First-principles data

[DFT-PBE] YTaC2 (yttrium tantalum carbide) (R-3m, #166), (11-20) surface plane, t_film = 8.1 Å: density of states N(E) averaged over approximately EF ± 0.2 eV = 0.302 states/eV per atom
[DFT-r2SCAN] boron nitride (BN) (Fmm2, #42), 2D form, thickness of 4 layers: electron affinity = 1.67 eV; vs experiment: BN (cubic, F-43m): electron affinity -0.3 eV
[DFT-r2SCAN] HgZnTe2 (R3m), Al substituting for Zn, 1 in 7: ΔE_sub = 0.95 eV
[DFT-PBE] AgCu2Sn intermetallic (Pmn21, #31), indium at the tin position (In(Sn)), 1-in-8 replacement: density of states N(E) averaged over approximately EF ± 0.4 eV = 0.265 states/eV per atom